{"formula": "cesium hexafluorobismuthate (CsBiF6)", "sg": "R-3, No. 148", "xc": "DFT-r2SCAN", "⟨V_Bader⟩(Cs) [Å^3]": 35.4, "⟨V_Bader⟩(Bi) [Å^3]": 11.6, "⟨V_Bader⟩(F) [Å^3]": 17.2}
{"formula": "omega-hafnium", "xc": "DFT-r2SCAN", "⟨V_Bader⟩(Hf) [Å^3]": 22.1}
{"formula": "Hf2Zr8Ti", "sg": "C2/m", "xc": "DFT-r2SCAN", "⟨V_Bader⟩(Hf) [Å^3]": 23.3, "⟨V_Bader⟩(Zr) [Å^3]": 23.1, "⟨V_Bader⟩(Ti) [Å^3]": 18.6}
{"formula": "ordered Ge0.5Si0.5O2", "sg": "I-4, No. 82", "xc": "DFT-r2SCAN", "⟨V_Bader⟩(Ge) [Å^3]": 7.7, "⟨V_Bader⟩(Si) [Å^3]": 2.8, "⟨V_Bader⟩(O) [Å^3]": 18.9}
{"formula": "Mg7Ir2Au2 intermetallic", "sg": "P-1, No. 2", "xc": "DFT-r2SCAN", "⟨V_Bader⟩(Mg) [Å^3]": 6.6, "⟨V_Bader⟩(Ir) [Å^3]": 39.9, "⟨V_Bader⟩(Au) [Å^3]": 37.3}
{"formula": "C4H6N4O3S2", "sg": "P-1", "xc": "r2SCAN+rVV10", "⟨V_Bader⟩(C) [Å^3]": 7.8, "⟨V_Bader⟩(H) [Å^3]": 4.1, "⟨V_Bader⟩(O) [Å^3]": 17.9, "⟨V_Bader⟩(N) [Å^3]": 14.3, "⟨V_Bader⟩(S) [Å^3]": 14.2}
{"formula": "chromium platinum antimonide Cr2Pt9Sb", "sg": "P4/mmm, No. 123", "xc": "DFT-r2SCAN", "⟨V_Bader⟩(Cr) [Å^3]": 9.5, "⟨V_Bader⟩(Pt) [Å^3]": 16.8, "⟨V_Bader⟩(Sb) [Å^3]": 14.9}
{"formula": "Mg2TiPd8 intermetallic", "sg": "C2/m, No. 12", "xc": "DFT-r2SCAN", "⟨V_Bader⟩(Mg) [Å^3]": 5.5, "⟨V_Bader⟩(Ti) [Å^3]": 9.6, "⟨V_Bader⟩(Pd) [Å^3]": 18.3}
{"formula": "barium silver indium phosphide BaAgInP2", "sg": "C2/m, No. 12", "xc": "r2SCAN+rVV10", "⟨V_Bader⟩(Ba) [Å^3]": 29.7, "⟨V_Bader⟩(Ag) [Å^3]": 19.7, "⟨V_Bader⟩(In) [Å^3]": 20.9, "⟨V_Bader⟩(P) [Å^3]": 30.2}
{"formula": "C5H5ClN2", "sg": "P21/c, No. 14", "xc": "r2SCAN+rVV10", "⟨V_Bader⟩(C) [Å^3]": 9.2, "⟨V_Bader⟩(H) [Å^3]": 4.7, "⟨V_Bader⟩(N) [Å^3]": 16.1, "⟨V_Bader⟩(Cl) [Å^3]": 27.6}
{"formula": "Pr2BC", "sg": "C2/m, No. 12", "xc": "r2SCAN+rVV10", "⟨V_Bader⟩(Pr) [Å^3]": 29.7, "⟨V_Bader⟩(B) [Å^3]": 12.8, "⟨V_Bader⟩(C) [Å^3]": 17.6}
{"formula": "Li2CdSn intermetallic", "sg": "Fm-3m, No. 225", "xc": "DFT-r2SCAN", "⟨V_Bader⟩(Li) [Å^3]": 3.6, "⟨V_Bader⟩(Cd) [Å^3]": 28.5, "⟨V_Bader⟩(Sn) [Å^3]": 38.6}
{"formula": "Mg3In2Ga4 intermetallic", "sg": "C2/c, No. 15", "xc": "DFT-r2SCAN", "⟨V_Bader⟩(Mg) [Å^3]": 7.1, "⟨V_Bader⟩(In) [Å^3]": 29.7, "⟨V_Bader⟩(Ga) [Å^3]": 25.5}
{"formula": "Hf4Fe2In5 intermetallic", "sg": "P2/m, No. 10", "xc": "DFT-r2SCAN", "⟨V_Bader⟩(Hf) [Å^3]": 16.0, "⟨V_Bader⟩(Fe) [Å^3]": 16.7, "⟨V_Bader⟩(In) [Å^3]": 24.8}
{"formula": "LaMg3Sn2 intermetallic", "sg": "C2/m, No. 12", "xc": "DFT-r2SCAN", "⟨V_Bader⟩(La) [Å^3]": 26.9, "⟨V_Bader⟩(Mg) [Å^3]": 9.9, "⟨V_Bader⟩(Sn) [Å^3]": 49.9}
{"formula": "HfVCr4 intermetallic", "sg": "F-43m, No. 216", "xc": "DFT-r2SCAN", "⟨V_Bader⟩(Hf) [Å^3]": 13.4, "⟨V_Bader⟩(V) [Å^3]": 11.8, "⟨V_Bader⟩(Cr) [Å^3]": 13.9}
{"formula": "ScHfAu6 intermetallic", "sg": "Pmm2, No. 25", "xc": "DFT-r2SCAN", "⟨V_Bader⟩(Sc) [Å^3]": 10.2, "⟨V_Bader⟩(Hf) [Å^3]": 12.7, "⟨V_Bader⟩(Au) [Å^3]": 20.1}
{"formula": "thorium digermanide (ThGe2)", "sg": "Cmmm, No. 65", "xc": "DFT-r2SCAN", "⟨V_Bader⟩(Th) [Å^3]": 23.1, "⟨V_Bader⟩(Ge) [Å^3]": 23.7}
{"formula": "Sr3Ag2Al7 intermetallic", "sg": "R-3m, No. 166", "xc": "DFT-r2SCAN", "⟨V_Bader⟩(Sr) [Å^3]": 19.3, "⟨V_Bader⟩(Ag) [Å^3]": 25.8, "⟨V_Bader⟩(Al) [Å^3]": 21.8}
{"formula": "TlNaSiF6", "sg": "P312, No. 149", "xc": "DFT-r2SCAN", "⟨V_Bader⟩(Na) [Å^3]": 8.4, "⟨V_Bader⟩(Tl) [Å^3]": 32.5, "⟨V_Bader⟩(Si) [Å^3]": 2.3, "⟨V_Bader⟩(F) [Å^3]": 15.9}
{"formula": "barium tin vanadium oxide Ba3Sn2VO9", "sg": "C2/m, No. 12", "xc": "r2SCAN+U", "⟨V_Bader⟩(Ba) [Å^3]": 21.0, "⟨V_Bader⟩(Sn) [Å^3]": 9.6, "⟨V_Bader⟩(V) [Å^3]": 7.0, "⟨V_Bader⟩(O) [Å^3]": 12.6}
{"formula": "Ba2PdO6H6", "sg": "P21/c, No. 14", "xc": "DFT-r2SCAN", "⟨V_Bader⟩(Ba) [Å^3]": 23.7, "⟨V_Bader⟩(Pd) [Å^3]": 17.1, "⟨V_Bader⟩(O) [Å^3]": 15.2, "⟨V_Bader⟩(H) [Å^3]": 1.9}
{"formula": "SrMgAu intermetallic", "sg": "P4/nmm, No. 129", "xc": "DFT-r2SCAN", "⟨V_Bader⟩(Sr) [Å^3]": 22.4, "⟨V_Bader⟩(Mg) [Å^3]": 8.4, "⟨V_Bader⟩(Au) [Å^3]": 49.6}
{"formula": "ScRhSb", "sg": "F-43m", "xc": "DFT-r2SCAN", "⟨V_Bader⟩(Sc) [Å^3]": 11.3, "⟨V_Bader⟩(Rh) [Å^3]": 23.2, "⟨V_Bader⟩(Sb) [Å^3]": 27.6}
{"formula": "rhodium vanadium silicide Rh2VSi", "sg": "I4/mmm, No. 139", "xc": "DFT-r2SCAN", "⟨V_Bader⟩(Rh) [Å^3]": 15.7, "⟨V_Bader⟩(V) [Å^3]": 9.0, "⟨V_Bader⟩(Si) [Å^3]": 12.1}
{"formula": "K2AcNpO6", "sg": "P21/c", "xc": "DFT-r2SCAN", "⟨V_Bader⟩(K) [Å^3]": 19.2, "⟨V_Bader⟩(Ac) [Å^3]": 22.1, "⟨V_Bader⟩(Np) [Å^3]": 13.2, "⟨V_Bader⟩(O) [Å^3]": 16.5}
{"formula": "SrBePF", "sg": "P4/nmm", "xc": "DFT-r2SCAN", "⟨V_Bader⟩(Sr) [Å^3]": 16.7, "⟨V_Bader⟩(Be) [Å^3]": 2.5, "⟨V_Bader⟩(P) [Å^3]": 32.9, "⟨V_Bader⟩(F) [Å^3]": 13.3}
{"formula": "CuMnPtO6", "sg": "C2/c", "xc": "r2SCAN+U", "⟨V_Bader⟩(Cu) [Å^3]": 8.8, "⟨V_Bader⟩(Mn) [Å^3]": 6.5, "⟨V_Bader⟩(Pt) [Å^3]": 11.5, "⟨V_Bader⟩(O) [Å^3]": 10.8}
{"formula": "C12H16Cl2N4Ni", "sg": "P21/c, No. 14", "xc": "r2SCAN+rVV10", "⟨V_Bader⟩(N) [Å^3]": 12.7, "⟨V_Bader⟩(H) [Å^3]": 5.2, "⟨V_Bader⟩(Ni) [Å^3]": 9.5, "⟨V_Bader⟩(C) [Å^3]": 10.8, "⟨V_Bader⟩(Cl) [Å^3]": 31.8}
{"formula": "Ba3Ag2In9 intermetallic", "sg": "Immm, No. 71", "xc": "DFT-r2SCAN", "⟨V_Bader⟩(Ba) [Å^3]": 28.0, "⟨V_Bader⟩(Ag) [Å^3]": 25.4, "⟨V_Bader⟩(In) [Å^3]": 29.0}
{"formula": "Co2Na3SbO6", "sg": "C2/m, No. 12", "xc": "r2SCAN+U", "⟨V_Bader⟩(Na) [Å^3]": 7.7, "⟨V_Bader⟩(Co) [Å^3]": 9.4, "⟨V_Bader⟩(Sb) [Å^3]": 9.1, "⟨V_Bader⟩(O) [Å^3]": 13.7}
{"formula": "praseodymium scandium germanide PrScGe", "sg": "I4/mmm, No. 139", "xc": "DFT-r2SCAN", "⟨V_Bader⟩(Pr) [Å^3]": 25.1, "⟨V_Bader⟩(Sc) [Å^3]": 16.2, "⟨V_Bader⟩(Ge) [Å^3]": 34.6}